TaMoS2Te2 (space group P3m1), Se substituting for S (site 2 of 4), 1 in 12
functional: rVV10
mean density of states in a window of roughly ±0.4 eV centred on E<sub>F</sub>: 0.547 states/eV per atom
degree of spin polarisation around E<sub>F</sub>: -2.90 %
total spin magnetic moment of the cell: 2.521 μ_B
maximum local spin moment: 0.212 μ_B

Mo<sub>2</sub>O<sub>10</sub>RuV (space group P4)
functional: HSE
mean density of states in a window of roughly ±0.4 eV centred on E<sub>F</sub>: 0.086 states/eV per atom
degree of spin polarisation around E<sub>F</sub>: 29.83 %
maximum local spin moment: 0.746 μ_B

Ca8Sb5Te (space group I-4), As substituting for Sb (site 1 of 2), 1 in 10
functional: BEEF-vdW
mean density of states in a window of roughly ±0.4 eV centred on E<sub>F</sub>: 0.487 states/eV per atom

FeGaNi<sub>6</sub> (space group P4/mmm)
functional: r²SCAN
mean density of states in a window of roughly ±0.4 eV centred on E<sub>F</sub>: 0.565 states/eV per atom
degree of spin polarisation around E<sub>F</sub>: -45.90 %
maximum local spin moment: 3.130 μ_B

AgAuCa<sub>2</sub> (space group Fm-3m), copper incorporated on the gold sublattice, substituted fraction x = 1/8
functional: r²SCAN+SOC
mean density of states in a window of roughly ±0.4 eV centred on E<sub>F</sub>: 0.578 states/eV per atom

MnNi<sub>14</sub>Ta (space group P4/mmm)
functional: r²SCAN
mean density of states in a window of roughly ±0.4 eV centred on E<sub>F</sub>: 0.985 states/eV per atom
degree of spin polarisation around E<sub>F</sub>: -57.32 %
maximum local spin moment: 3.638 μ_B

CuGeTi (space group Pnma)
functional: HISS
mean density of states in a window of roughly ±0.4 eV centred on E<sub>F</sub>: 0.396 states/eV per atom

Au<sub>2</sub>Cu<sub>8</sub>Si (space group C2/m)
functional: r²SCAN+SOC
mean density of states in a window of roughly ±0.4 eV centred on E<sub>F</sub>: 0.296 states/eV per atom

Al<sub>8</sub>Fe<sub>4</sub>Zr (space group I4/mmm), neutral aluminum monovacancy (14-fold site), supercell of 26 atoms
functional: HSE
mean density of states in a window of roughly ±0.4 eV centred on E<sub>F</sub>: 0.338 states/eV per atom
degree of spin polarisation around E<sub>F</sub>: -19.57 %
total spin magnetic moment of the cell: 17.43 μ_B
maximum local spin moment: 2.632 μ_B

AlN<sub>2</sub>Zr<sub>4</sub> (space group Cmcm), phosphorus incorporated on the nitrogen sublattice, with 25% phosphorus
functional: WC
mean density of states in a window of roughly ±0.4 eV centred on E<sub>F</sub>: 0.434 states/eV per atom

PtY<sub>2</sub>Zn<sub>3</sub> (space group Pmm2), indium incorporated on the zinc sublattice (next to 2 Pt and 1 Zn), substituted fraction x = 1/24
functional: r²SCAN+rVV10+SOC
mean density of states in a window of roughly ±0.4 eV centred on E<sub>F</sub>: 0.586 states/eV per atom

TaNbC2 (space group P-1), neutral Ta vacancy (site 2 of 2), 32-atom cell
functional: r²SCAN
mean density of states in a window of roughly ±0.4 eV centred on E<sub>F</sub>: 0.303 states/eV per atom

Nb<sub>5</sub>Si<sub>3</sub> (pentaniobium trisilicide) (space group P6<sub>3</sub>/mcm), manganese incorporated on the silicon sublattice, substituted fraction x = 1/12
functional: OFR2
mean density of states in a window of roughly ±0.4 eV centred on E<sub>F</sub>: 0.718 states/eV per atom

L12 GeNi<sub>3</sub>, gallium incorporated on the germanium sublattice, with 12.5% gallium
functional: revTPSS
mean density of states in a window of roughly ±0.4 eV centred on E<sub>F</sub>: 0.744 states/eV per atom

FeNi<sub>3</sub>P<sub>2</sub> (space group C2/c)
functional: r²SCAN
mean density of states in a window of roughly ±0.4 eV centred on E<sub>F</sub>: 0.425 states/eV per atom

Cu<sub>6</sub>Ge<sub>2</sub>Y (space group P4/mmm), neutral copper monovacancy (14-fold site), supercell of 36 atoms
functional: r²SCAN
mean density of states in a window of roughly ±0.4 eV centred on E<sub>F</sub>: 0.322 states/eV per atom

Ga<sub>3</sub>Pt<sub>3</sub>Y (space group R-3), gadolinium incorporated on the yttrium sublattice, substituted fraction x = 1/4
functional: r²SCAN
mean density of states in a window of roughly ±0.4 eV centred on E<sub>F</sub>: 0.239 states/eV per atom
degree of spin polarisation around E<sub>F</sub>: 1.01 %
total spin magnetic moment of the cell: 7.111 μ_B
maximum local spin moment: 7.067 μ_B

CeCo3B2 (space group P6/mmm), neutral Co-on-B antisite, 36-atom cell
functional: GGA-PBEsol
mean density of states in a window of roughly ±0.4 eV centred on E<sub>F</sub>: 0.786 states/eV per atom

Te<sub>8</sub>TiZr<sub>3</sub> (space group R-3m)
functional: rev-vdW-DF2
mean density of states in a window of roughly ±0.4 eV centred on E<sub>F</sub>: 0.402 states/eV per atom

La2Pd4ZnAl3 (space group C222), Tl substituting for Al (4-fold site), 1 in 9
functional: rev-vdW-DF2
mean density of states in a window of roughly ±0.4 eV centred on E<sub>F</sub>: 0.659 states/eV per atom

B<sub>3</sub>InP<sub>4</sub> (space group P-4m2), selenium incorporated on the phosphorus sublattice (next to 4 B), with 6.25% selenium
functional: GGA-PBEsol
mean density of states in a window of roughly ±0.4 eV centred on E<sub>F</sub>: 0.166 states/eV per atom

P<sub>2</sub>Sc<sub>3</sub> (space group Pnma), arsenic incorporated on the phosphorus sublattice (8-fold site), with 6.25% arsenic
functional: GGA-PBEsol
mean density of states in a window of roughly ±0.4 eV centred on E<sub>F</sub>: 0.758 states/eV per atom

AgCa<sub>2</sub>In<sub>8</sub> (space group P4/mmm), germanium incorporated on the indium sublattice (site 2 of 3), substituted fraction x = 1/32
functional: GGA-PBEsol
mean density of states in a window of roughly ±0.4 eV centred on E<sub>F</sub>: 0.432 states/eV per atom

HfMgSc<sub>2</sub> (space group P4/mmm)
functional: r²SCAN+rVV10+SOC
mean density of states in a window of roughly ±0.4 eV centred on E<sub>F</sub>: 0.964 states/eV per atom